Q: What does DFT-HSE06 give for NpAs2 (neptunium diarsenide) (Cmce)?
A: The magnetization M is 1.23 μ_B/atom.

Q: What does WC give for MgYAu2 (Amm2) (remark: doubtful: it relaxed to a cell whose proportions differ from the given one's by over 8%)?
A: The frequency of the lowest Γ-point optical mode (negative values denote imaginary frequencies) is 67.48 1/cm.

Task: estimate the DFT-r2SCAN result for Cr3FeCo4 (Fmm2).
Answer: lattice constant a 4.876 Å, b 7.884 Å, c-axis lattice parameter 8.591 Å, mass per unit volume 9.001 g/cm3 and average distance from each atom to its closest neighbor 2.409 Å

Q: What does HSE06+D3(BJ) give for C12H4F4I2O2 (P-1) (remark: doubtful: it includes the strain energy of another functional's geometry)?
A: The formation energy from the elements is -0.36 eV atom⁻¹.

Task: estimate the DFT-r2SCAN result for GaBiTa2O8 (Cm) (on the lattice of InGaTa2O8).
Answer: directionally averaged hole effective mass (harmonic mean) 3.137 m0

Q: What does DFT-r2SCAN give for La4AgPdSn8 (Cm)?
A: The volume per atom is 27.8 Å³/atom.

Q: What does DFT-PBEsol give for Rb2Si3Te5 (C2/m) (remark: without LO-TO splitting)?
A: The maximum zone-center phonon frequency (no LO-TO splitting) is 313 1/cm.

Q: What does DFT-HSE06 give for Al6Sn5 (R-3c)?
A: The electron band mass is 0.08 m0.